Q: What does GAM give for Ca1 Cu4 O6 Sr1 in Pmm2, #25?
A: The DOS within ~0.4 eV of EF is 0.311 states/eV per atom.

Q: What does PET-OMat-S (machine-learned potential) give for Hf1 Nb1 S3 Te1 in P3m1, #156 (remark: doubtful: it includes the strain energy of another functional's geometry)?
A: The E_f is -1.03 eV per atom.

Q: What does HSE06 give for Co1 Hf5 Mn4 in P4/mmm, #123 (remark: doubtful: it relaxed to a cell whose proportions differ from the given one's by over 8%)?
A: The E_f is 0.13 eV per atom.

Q: What does r2SCAN+rVV10 give for Ir3 Si1 in Fm3̄m, #225?
A: The E_f is 0.26 eV per atom.
As measured, Ir3 Si1 (I4/mcm) has a formation enthalpy of -36.7 kcal/mol (298 K).

Q: What does rMS-RPBEl give for In1 Nb3 Ru4 in R3̄m, #166 (ε_biax = +1.5% in the (0001) plane, all other strains zero)?
A: The DOS within ~0.2 eV of EF is 1.128 states/eV per atom.

Q: What does SG4 give for Bi2 La1 in P4/nmm, #129?
A: The DOS within ~0.2 eV of EF is 0.794 states/eV per atom.

Task: estimate the r2SCANh result for GeSb4S7 in P-3m1.
Answer: calculated minimum direct energy gap 0.935 eV

Q: What does r²SCAN give for TiNb2Cu in P4mm?
A: The DOS within ~0.2 eV of EF is 0.896 states/eV per atom and the Fermi-surface average of vF is 3.569 10⁵ m/s.

Task: estimate the r2SCAN+SOC result for BaRu2SiP in I4mm (-1% uniaxial strain along [001]).
Answer: average volume per atom 20.0 A^3/atom

Task: estimate the rVV10 result for C₁₂H₈AgN₅O₃ in C2, #5 (2 GPa).
Answer: directionally averaged hole effective mass (harmonic mean) 3.651 m_0

Q: What does SevenNet-0 (machine-learned potential) give for Al1 Cu1 Pt1 Ti1 in F4̄3m, #216 (remark: doubtful: it relaxed to a cell whose proportions differ from the given one's by over 8%)?
A: The VRH shear modulus G is 19.89 GPa, the Hill Young's modulus EH is 57.43 GPa, the elastic constant C11 is 218.1 GPa, the elastic constant C12 is 131.1 GPa, the elastic constant C13 is 158.2 GPa and the elastic constant C33 is 203.1 GPa.

Q: What does LDA give for Ge5 Mg1 Se4 Te2 in Pmm2, #25?
A: The E_f is -0.18 eV per atom.

Q: What does SevenNet-0 (machine-learned potential) give for Hf2InO in P63/mmc (remark: doubtful: it relaxed to a cell whose proportions differ from the given one's by over 8%; without LO-TO splitting)?
A: The ω_max(Γ) is 519 cm-1.

Q: What does PBEsol+DMFT give for As1 Ga1 Ni2 O6 in R3, #146 (at the lattice parameters of SbNi₂GaO₆)?
A: The long-time d-shell moment in the paramagnet (maximum over sites) is 1.889 Bohr magnetons and the largest instantaneous d-shell moment m_inst is 1.921 Bohr magnetons.

Q: What does PBEsol give for TiV2NbO8 in P2/m (at 2.5 GPa)?
A: The magnetic moment is 0.25 μB per atom.

Q: What does MACE-MPA-0 (machine-learned potential) give for YAgO2 in P63/mmc?
A: The average volume per atom is 17.2 A^3/atom.

Task: estimate the HSE06 result for F1 Mg1 P1 Pb1 in P4/nmm, #129.
Answer: calculated minimum direct energy gap 1.195 eV

Q: What does HSE06 give for Cd1 Cu4 Zr1 in F4̄3m, #216 (remark: without LO-TO splitting)?
A: The ω_max(Γ) is 298 cm-1.

Task: estimate the r²SCAN result for C1 Ge5 Si5 Sn1 in P3m1, #156.
Answer: E_f 0.26 eV per atom

Q: What does PET-MAD-S 1.6 (machine-learned potential) give for Al3 Pt1 Ta1 Ti1 in P3̄m1, #164 (P3̄m1 ordering, 25% unlike pairs)?
A: The average volume per atom is 15.5 A^3/atom.

Q: What does HSE06 give for Br6 Cs2 Mg1 Pd1 in I4/mmm, #139?
A: The average volume per atom is 34.1 A^3/atom.

Task: estimate the r2SCAN+D3(BJ) result for C₈H₈I₄ in P2₁/c, #14 (+3% [010] uniaxial strain, lateral dimensions fixed).
Answer: mean nearest-neighbour distance 1.345 Å, minimum first-shell coordination distance d_min of I 2.108 Å and distance from I to its farthest first-shell neighbor 2.114 Å

Q: What does HSE06 give for Pb2 S4 Sn1 Zn1 in C2/m, #12?
A: The calculated energy band gap is 0.63 eV.

Q: What does HSE06 give for Li2 Na2 O2 S2 Ti1 in C2/m, #12 (8 GPa)?
A: The strong-absorption onset (α = 10 μm⁻¹) is 2.566 eV, the optical reflectivity at a wavelength of 589 nm is 22.35 %, the n at 589 nm is 2.767, the optical constant k at λ = 589 nm is 0.253, the n at 193 nm is 1.820 and the optical constant k at λ = 193 nm is 0.950.

Task: estimate the r²SCAN result for Cr1 Ga1 in Fd3̄m, #227.
Answer: E_f 0.07 eV per atom

Task: estimate the HSE06 result for SrCuSb2 in P4/nmm.
Answer: DOS within ~0.2 eV of EF 0.358 states/eV per atom

Task: estimate the HSE12s result for Co2 Ti5 in C2/c, #15 (-2% [010] uniaxial strain).
Answer: calculated energy band gap 0.00 eV

Task: estimate the SevenNet-l3i5 (machine-learned potential) result for Hg1 Mg1 Se1 Te1 in Pmn2₁, #31.
Answer: bulk modulus B 37 GPa

Task: estimate the optB88-vdW result for AlB2-type WB2 in P6/mmm.
Answer: θD from elastic constants 546.8 K

Q: What does PBEsol give for Li2 Mn1 Se4 Zr1 in P2/m, #10 (magnetic ordering: ferromagnetic)?
A: The DOS within ~0.4 eV of EF is 0.266 states/eV per atom, the DOS spin polarization near EF is 30.60 % and the maximum atom-resolved spin moment is 4.013 Bohr magnetons.

Task: estimate the DD-r2SCANH result for Hg2 S6 Sn1 Zn3 in P1, #1 (-3.6% [100] uniaxial strain).
Answer: calculated energy band gap 1.37 eV

Q: What does r²SCAN give for Ag3 Hf1 S4 Tl1 in P4̄3m, #215?
A: The bulk modulus B is 37 GPa.